Calculated properties

1. second transition state for Y–O bond cleavage in the Y₂O₃ cluster model YCl₂(H₂O)-OY(OH)₂(H₂O) by HF and H₃O⁺ in aqueous solution, 3 further explicit waters, etchant at 1 mol/L, its parts already together, a path on which the metal first binds the new group; at this point: Y-O breaks: ωB97M-V/SMD//B3LYP-D4 Wiberg bond order (WBO) of the yttrium–oxygen bond to the leaving group 0.07, IAO partial charge of the central Y 1.33 e, q_IAO(leaving O) -0.84 e
2. first transition state in the aqueous cleavage of the Y-O bond of Y(OH)2(H2O)-OSi(OH)3 (a cluster model of a silicate of Y) by HF2⁻, 3 further explicit waters, etchant at 1 mol/L, a path on which the metal first binds the new group; at this point: Y-F forms: ωB97M-V/SMD//B3LYP-D4 Wiberg bond order (WBO) of the yttrium–oxygen bond to the leaving group 0.60, IAO partial charge of the central Y 1.41 e, q_IAO(leaving O) -1.02 e, Wiberg bond index of the forming Y–F bond 0.10
3. TS1 structure for attack of HCl on Y(OH)F(H₂O)-OY(OH)₂(H₂O) (a molecular model of Y₂O₃) leading to Y–O cleavage in water, 3 further explicit waters, etchant at 1 mol/L, its parts already together, a path on which the metal first binds the new group; at this point: Y-Cl forms: ωB97M-V/SMD//B3LYP-D4 Wiberg bond order (WBO) of the yttrium–oxygen bond to the leaving group 0.49, IAO partial charge of the central Y 1.52 e, q_IAO(leaving O) -0.84 e, Wiberg bond index of the forming Y–Cl bond 0.13